Q: What does ωB97X-D3(BJ) give for the gas-phase ligand-exchange reaction Ga(CH3)2F + Al(CH3)3 → Ga(CH3)3 + Al(CH3)2F?
A: The reaction entropy at 298 K and 1 bar is -0.3 J/(mol K) and the zero-point contribution to the reaction enthalpy is 1.3 kJ/mol.

Task: estimate the optB88-vdW//rev-vdW-DF2 result for Co/Si-terminated CoSi2(110): SiI2OC(CH3)(CHC(CH3)(O))* -> SiIOC(CH3)(CHC(CH3)(O))* + I* (remark: the same calculation in rev-vdW-DF2 missed its lab check).
Answer: activation barrier from the adsorbed reactant 0.09 eV

Q: What does HSE06 give for an O vacancy near the interface of HfO2/SiO2 on Si(110) (0.1 Å into the amorphous HfO2 from interface 2, the first interface of SiO2 with HfO2, at a site bonded to 2 Hf + 1 Si) (remark: one site in one model; shallow levels aren't counted; a nearby site is lower; a lower state of another sort isn't counted; a lower structure may be missing)?
A: The stable charge with the Fermi level at the VBM of Si is 2 e and the stable charge with the Fermi level at the CBM of Si is 0.00 e.

Q: What does CCSD(T)//ωB97X-D3(BJ) give for the gas-phase ion-pair formation e⁻ + BCl3(NMe3) → BCl3⁻ + NMe3⁺ + e⁻ (remark: not checked against measurements)?
A: The thermochemical threshold energy at 0 K is 8.74 eV.

Q: What does HSE06-D3(BJ)//r²SCAN+rVV10 give for the etch step F2(g) → F (on a further Si) + F (on the site's own Si), with the surface's Si-Si (the named bond) and Si-Si parted, and Si-H formed (the first reaction of F2 near the Si-Si back bond of (*Si)2SiF2; once the site has reacted with 1 HF) on Si(111):H with one H per top Si (1.15 nm² surface cell) (remark: not checked against measurements)?
A: The adsorption energy before reaction (negative if bound) is -0.04 eV and the reaction energy (from the separated reactants to the product) is -5.85 eV.

Q: What does ωB97X-D3(BJ) give for the transition state of the gas-phase abstraction Co(Me-amd)2 + H → Co(CH3NC(CH3)NCH2)(Me-amd) + H2 (triplet path; Me-amd: N,N'-dimethylacetamidinate) (remark: spin-contaminated)?
A: The magnitude of the imaginary frequency is 835 cm-1, the Co-H distance (additional bond between the two reactants) is 1.60 Å, the Co-H Mayer bond order (additional bond between the two reactants) is 0.58, the total Hirshfeld charge on the first reactant's atoms is 0.02 e and the net spin population on the first reactant's atoms is 2.10.

Task: estimate the HSE06 result for a pair made of In at the Hf position and Si at the Hf position in m-hafnium(IV) oxide (charge 0, spin 1/2, about C1 symmetry, nucleus: Hf with 7 O at 2.02 to 2.33 Å, 3.54 Å from the atom with the most spin) (remark: a lower, rearranged state exists).
Answer: net spin on the atom (in its Voronoi cell) -0.001 electrons and net d spin on the atom (in its PAW sphere) -0.001 electrons

Task: estimate the HISS result for an N dangling bond (backed by two Si) with added H near the interface of Si3N4 on the polar faces of Al0.25Ga0.75N (4.6 Å into the amorphous Si3N4 from interface 2, the N face, (000-1), of Al0.25Ga0.75N against Si3N4) (remark: one site in one model; a lower structure may be missing; not checked against measurements).
Answer: passivation reaction energy (negative if exothermic) exchanging atoms with H2 molecules (Fermi level at mid-gap of Al0.25Ga0.75N) -2.26 eV

Task: estimate the ωB97X-D3(BJ) result for the reaction SnCl2 + CH3CH(CH3)OH → Sn(CH3CH(CH3)O)Cl + HCl in the gas phase.
Answer: Sn-O distance (new bond in the first product) 1.95 Å, Sn-O Mayer bond order (new bond in the first product) 0.98, Hirshfeld charge on the Sn in the first product 0.50 e, H-Cl distance (new bond in the second product) 1.28 Å and H-Cl Mayer bond order (new bond in the second product) 0.99

Q: What does r²SCAN+rVV10 give for wurtzite GaN with Zn on 25% of the cation sites and Ge on 25% of the cation sites (stress-free, one quasi-random Ga24Zn12Ge12N48 cell) (remark: not checked against measurements)?
A: The longitudinal sound speed along c at open circuit is 7.92 km/s.

Task: estimate the r2SCAN result for an In atom (bonded to 6 O; 3.60 Å from the defect) at an O vacancy holding one H (charge +1; as H on metal; the missing O was bonded to 3 In and 1 Zn; nearest metals Zn at 1.8 Å, In at 2.2 Å, In at 2.3 Å, In at 2.8 Å and In at 2.9 Å) in amorphous oxide of In and Zn in the atomic ratio 1:1 (remark: not checked against measurements; a learned potential made the glass; without the cell's charged background, about 0.2 eV higher per unit of positive charge; with the core hole its sign may differ).
Answer: initial-state In 1s binding-energy shift (relative to its element's mean in the defect-free film) 0.08 eV and initial-state In 1s binding-energy shift (relative to the same atom without the defect) -0.05 eV

Task: estimate the r²SCAN+rVV10//rev-vdW-DF2 result for the reaction Cu(iPr-amd)* + H* → Cu* + HiPr-amd* on Al/Cu-terminated η2-CuAl(001) (axes b < c < a) (HiPr-amd: N,N'-diisopropylacetamidine, iPr-amd: N,N'-diisopropylacetamidinate) (remark: the same calculation in rev-vdW-DF2 missed its lab check).
Answer: activation barrier from the separately adsorbed reactants 1.39 eV

Task: estimate the ωB97M-V//ωB97X-D3(BJ) result for the gas-phase ligand exchange MoO2(CH3)Br + Al(CH3)3 → MoO2(CH3)2 + Al(CH3)2Br (remark: not checked against measurements; the saddle lies below the separated products; a lower saddle may exist).
Answer: activation enthalpy at 298 K (from separated reactants, singlet path) -49.6 kJ/mol

Task: estimate the HSE06 result for a pair made of substitutional Be and a single vacancy in cubic diamond (carbon) (charge +1, spin 1/2, about Cs symmetry, nucleus: C with 4 C at 1.54 to 1.57 Å, 2.44 Å from the atom with the most spin) (remark: may not be the lowest state of this charge).
Answer: principal ¹³C hyperfine value (smallest in size) 9.65 MHz, principal ¹³C hyperfine value (middle in size) 9.97 MHz, principal ¹³C hyperfine value (largest in size) 17.3 MHz and core-polarization part of the isotropic ¹³C hyperfine coupling -2.58 MHz

Q: What does harmonic transition-state theory on r²SCAN+rVV10//rev-vdW-DF2 give for the reaction H2O2* → 2 OH* on Rh(111) precovered with 1.9 (EtCp) per nm² (1.57 nm² cell) (remark: the same calculation in rev-vdW-DF2 missed its lab check on clean surfaces' barriers; the slab's lower magnetic state isn't used)?
A: The log10 of the forward rate constant in s⁻¹ (200 °C) is 13.0, the log10 of the forward rate constant in s⁻¹ (300 °C) is 13.1, the log10 of the forward rate constant in s⁻¹ (400 °C) is 13.1 and the log10 of the backward rate constant in s⁻¹ (300 °C, per site at unit coverages) is -14.1.

Task: estimate the r2SCAN result for germanium on the boron sublattice at the As-core 90° Shockley partial dislocation in cubic boron monoarsenide [F-43m, cubic] (Burgers vector 1/6⟨112⟩, line along ⟨110⟩, glide plane (111), core structure: glide set, with the double-period reconstruction, one defect per 13.5 Å of line).
Answer: distance from Ge to its nearest atom (at the core, charge -1) 2.31 Å, Löwdin charge of Ge (at the core, charge -1) 0.17 e, distance of its best site from the core's centre (charge -1) 0.3 Å and excess Voronoi volume of its best site in the clean core (charge -1) 1.9 %

Task: estimate the HSE06+D3(BJ) result for a W vacancy near the interface of amorphous HfO2 on monolayer WSe2 (3.2 Å into the monolayer WSe2 from interface 2, at a site bonded to 6 Se) (remark: one site in one model).
Answer: net spin moment (charge state +1) 1 μB, shortest distance across the vacancy, Se-Se (charge state +1) 3.09 Å and largest Hirshfeld spin of one atom, on Se (charge state +1) 0.53 μB

Task: estimate the r²SCAN with semicore states result for an In atom (bonded to 6 O at 2.07 to 2.43 Å) in amorphous In-Ga oxide (In:Ga = 2:1) (defect-free, quenched sample 4) (remark: such values missed their lab check, which had only other elements; a learned potential made the glass).
Answer: quadrupole coupling C_Q of ¹¹⁵In 235 MHz

Task: estimate the PBEsol result for H diffusion along the Σ5 (310)[001] symmetric tilt grain boundary in fcc Al (remark: the same calculation in r2SCAN missed its lab check).
Answer: activation energy including any defect formation (along [001]) 0.17 eV, activation energy including any defect formation (along [1-30]) 0.23 eV, activation energy in the easiest direction minus the bulk's -0.01 eV and activation energy in the easiest direction minus the bulk's, plus the segregation energy -0.27 eV

Task: estimate the HSE06 result for an O vacancy with added 2 H near the interface of SiO2 on the polar faces of 4H-SiC (model 3) (in a-SiO2 0.8 Å from interface 1, the Si-face 4H-SiC(0001)/a-SiO2 interface) (remark: one site in one model; one charge is only metastable; this method missed its lab check).
Answer: transition level above valence band of 4H-SiC (0/-1) 3.50 eV

Task: estimate the B3LYP-D4/C-PCM with 12 explicit outer waters result for aqueous [Rh(C2O4)(H2O)4]⁺ (octahedral, singlet, ligand bound by 2 carboxyl O; ligand, in any protonation state: oxalate).
Answer: mean bond length from Rh to the ligand's carboxyl O 2.007 Å, mean bond length from Rh to water 2.056 Å, number of hydrogen bonds donated to the outer waters 8 and number of hydrogen bonds accepted from the outer waters 4

Q: What does PBEsol on r²SCAN geometries give for an extra Ir atom in amorphous AlN (charge +2, Fermi level at mid-gap, mean over cells' lowest sites) (remark: not checked against measurements; a learned potential made the glass; charge or spin leaves the guest in some cells)?
A: The solution energy (against bulk Ir) is 3.76 eV and the solution energy (against a free Ir atom) is -4.62 eV.

Task: estimate the rev-vdW-DF2 result for Ir(CH2CHCH)/IrSi(011) (b < a < c setting, Si-terminated) with 2.5 Cl/nm² preadsorbed (surface cell area 1.57 nm²).
Answer: net Bader charge on the adsorbate -1.21 e, work function change on adsorption -0.32 eV and highest harmonic wavenumber of the adsorbate 3090 cm-1

Q: What does r²SCAN+rVV10 give for polar orthorhombic (Pca21) HfO2 with Sr on 3.12% of the cation sites and compensating vacancies on 1.56% of the O sites (in-plane lattice fixed to the polar phase's (001) plane at +2% biaxial strain, most stable orientation of this phase, one Hf31SrO63 special quasirandom structure) (remark: not checked against measurements)?
A: The calculated band gap (counting any defect levels) is 4.2 eV.

Task: estimate the PBE0-D3(BJ)//ωB97X-D3(BJ) result for the gas-phase ligand exchange Rh(C2H4)2(acac) + GeH4 → RhH(C2H4)2 + GeH3OC(CH3)(CHC(CH3)(O)) (acac: acetylacetonate) (remark: not checked against measurements; a far lower saddle may exist).
Answer: transition-state enthalpy at 298 K (relative to the separated reactants, singlet path, step 1 of 2) 30.8 kJ/mol

Q: What does r2SCAN give for Te at the O position in bixbyite diindium trioxide [Ia-3, cubic] (spin magnetic moments of 0 and 1 μB in charge states +4 and +3, respectively) (remark: it has rearranged away from the named sites; one charge is never the lowest (negative U); the host also self-traps holes; from an extrapolated curve; such barriers missed their lab check, and real ones can be far lower)?
A: The Marcus capture barrier (hole capture at charge +3) is 0.01 eV.

Task: estimate the LDA result for a bilayer of MoSiGeN4 (N-Si-N-Mo-N-Ge-N from the bottom) on WSi2N4 in AbBcBbA CbBaBbC stacking (site letters run upward, cations lowercase and anions uppercase, layers constrained to equal in-plane lattice constants) (remark: not checked against measurements).
Answer: valence band maximum relative to the vacuum above -5.823 eV and conduction band minimum relative to the vacuum above -4.498 eV

Task: estimate the ωB97X-D3(BJ) result for the gas-phase ligand-exchange reaction MoOCl4 + In(CH3)3 → MoO(CH3)Cl3 + In(CH3)2Cl.
Answer: transition-state entropy at 298 K and 1 bar (relative to the separated reactants, singlet path) -199.1 J/(mol K) and zero-point contribution to the transition-state enthalpy (relative to the separated reactants, singlet path) 6.0 kJ/mol

Task: estimate the r²SCAN with semicore states result for an O atom (bonded to 3 In and 1 Ga at 1.83 to 2.64 Å) in a-In–Ga–Zn–O with cation ratio In:Ga:Zn = 3:2:1 (melt-quench model no. 3, without defects) (remark: such values missed their lab check; a learned potential made the glass).
Answer: quadrupole coupling C_Q of ¹⁷O 2.93 MHz

Task: estimate the rev-vdW-DF2 on r²SCAN+rVV10 geometries result for the reaction Se-Se + H2O → Se-OH + H-Se of one molecule with one Se-Se bond in As2Se3 in the amorphous state (arithmetic mean across 3 typical bonds) (remark: barely checked against measurements; a learned potential made the glass; probably about 0.2 eV too low, to judge by coupled cluster on molecules; many such bonds gave no path).
Answer: transition-state energy (relative to the free gas and the empty glass) 1.49 eV and activation barrier (from the molecule's lowest state beside the bond) 1.87 eV

Q: What does r²SCAN+rVV10 on rescaled rev-vdW-DF2 geometries give for atomic hydrogen incorporated interstitially just below the (111)-oriented Pt surface (5 H adatoms per cell (10.6 nm⁻²), the most weakly bound one moved to its preferred subsurface site no deeper than 2.15 Å while the rest remain adsorbed) (remark: the same calculation in rev-vdW-DF2 missed its lab check on pure metals)?
A: The energy relative to H on the surface is 0.77 eV.

Task: estimate the RPBE//rev-vdW-DF2 result for the decomposition of adsorbed SiHN(CH2CH(CH3)(O))(CH3)2 to adsorbed 1-dimethylamino-2-propoxide and adsorbed SiH on Ni(111) (dmap: 1-dimethylamino-2-propoxide).
Answer: activation barrier from the adsorbed reactant 0.13 eV